Pb$_2$Sb$_2$O$_5$ (P$\bar{3}$m1, #164) was studied in r2SCAN+rVV10, where its volume per atom equals 16.3 Å3/atom.